Computed values

| crystal | case | method | remark | result |
|---|---|---|---|---|
| wurtzite AlN with Zn on 16.7% of the cation sites and Ti on 16.7% of the cation sites | (0001) film at 0% biaxial strain, one quasi-random Al32Zn8Ti8N48 cell | r²SCAN+rVV10 | - | ECN of Al 3.9; mean bond length at Al sites 1.890 Å; ECN of Zn 3.9; mean bond length at Zn sites 2.023 Å; ECN of Ti 3.9; mean bond length at Ti sites 1.920 Å |
| Ca-Ge co-doped wurtzite AlN with 4.17% Ca and 4.17% Ge on the cation sites | stress-free, one quasi-random Al44Ca2Ge2N48 cell | r²SCAN+rVV10 | - | ECN of Al 4.0; mean bond length at Al sites 1.893 Å; ECN of Ca 4.0; mean bond length at Ca sites 2.216 Å; ECN of Ge 4.0; mean bond length at Ge sites 1.876 Å |
| Mg-Mo codoped zincblende AlN with 12.5% and 4.17% of the cations replaced, respectively | stress-free, one quasi-random Al40Mg6Mo2N48 cell | r²SCAN+rVV10 | - | ECN of Al 3.9; mean bond length at Al sites 1.891 Å; ECN of Mg 3.8; mean bond length at Mg sites 2.031 Å; ECN of Mo 3.9; mean bond length at Mo sites 1.864 Å |
| Mg-Ti codoped zincblende AlN with 4.17% and 4.17% of the cations replaced, respectively | stress-free, one quasi-random Al44Mg2Ti2N48 cell | r²SCAN+rVV10 | - | ECN of Al 4.0; mean bond length at Al sites 1.892 Å; ECN of Ti 4.0; mean bond length at Ti sites 1.916 Å; ECN of Mg 4.0; mean bond length at Mg sites 2.029 Å |
| Mg-Ti co-doped wurtzite Al<sub>0.75</sub>Sc<sub>0.25</sub>N with 8.33% Mg and 8.33% Ti on the cation sites | stress-free, one quasi-random Al28Sc12Ti4Mg4N48 cell | r²SCAN+rVV10 | - | ECN of Al 3.9; mean bond length at Al sites 1.901 Å; ECN of Ti 4.0; mean bond length at Ti sites 1.924 Å; ECN of Sc 4.0; mean bond length at Sc sites 2.081 Å |
| AlN in the NaCl (B1) structure containing 25% zinc and 8.33% tungsten on the metal sites | stress-free, one quasi-random Al32Zn12W4N48 cell | r²SCAN+rVV10 | - | ECN of Al 5.7; mean bond length at Al sites 2.035 Å; ECN of Zn 5.8; mean bond length at Zn sites 2.146 Å; ECN of W 5.2; mean bond length at W sites 1.990 Å |
| HfO<sub>2</sub> in the tetragonal P42/nmc phase with 6.25% aluminum and 6.25% vanadium substitution on the cation sublattice | stress-free, one quasi-random Hf28Al2V2O64 cell | r²SCAN+rVV10 | the tetragonal cell is distorted, and is tetragonal only on average | ECN of Al 4.9; mean bond length at Al sites 1.869 Å; ECN of Hf 6.6; mean bond length at Hf sites 2.128 Å; ECN of V 4.0; mean bond length at V sites 1.734 Å |
| tetragonal (P42/nmc) Hf0.5Zr0.5O2 with Al on 3.12% of the cation sites, Ga on 3.12% of the cation sites and compensating vacancies on 1.56% of the O sites | stress-free, one quasi-random Hf15Zr15AlGaO63 cell | r²SCAN+rVV10 | the tetragonal cell is distorted, and is tetragonal only on average; the atoms moved further after the cell was relaxed, which leaves some stress | ECN of Al 4.0; mean bond length at Al sites 1.822 Å; ECN of Hf 6.3; mean bond length at Hf sites 2.118 Å; ECN of Zr 6.6; mean bond length at Zr sites 2.145 Å |
| wurtzite Al0.75Sc0.25N with Si on 2.08% of the cation sites and C on 2.08% of the anion sites | stress-free, one quasi-random Al35Sc12SiCN47 cell | r²SCAN+rVV10 | - | ECN of Al 4.0; mean bond length at Al sites 1.904 Å; ECN of Sc 4.0; mean bond length at Sc sites 2.074 Å; ECN of Si 4.0; mean bond length at Si sites 1.808 Å |
| Zn/O co-substituted B1-AlN (Zn on 2.08% of cation sites, O on 2.08% of anion sites) | stress-free, one quasi-random Al47ZnN47O cell | r²SCAN+rVV10 | - | ECN of Al 6.0; mean bond length at Al sites 2.018 Å; ECN of Zn 5.9; mean bond length at Zn sites 2.098 Å; ECN of N 6.0; mean bond length at N sites 2.018 Å |
| layered hexagonal (held flat) Al0.67Sc0.33N with B on 8.33% of the cation sites | clamped to the wurtzite phase's (0001) plane at 0% biaxial strain, one quasi-random Al28Sc16B4N48 cell | r²SCAN+rVV10 | - | ECN of Al 3.5; mean bond length at Al sites 1.870 Å; ECN of Sc 4.3; mean bond length at Sc sites 2.067 Å; ECN of B 2.9; mean bond length at B sites 1.512 Å |
| wurtzite AlN in which Ti replaces 4.17% of the cations and C replaces 4.17% of the anions | stress-free, one quasi-random Al46Ti2C2N46 cell | r²SCAN+rVV10 | - | ECN of Al 4.0; mean bond length at Al sites 1.895 Å; ECN of Ti 4.0; mean bond length at Ti sites 1.939 Å; ECN of N 4.0; mean bond length at N sites 1.895 Å |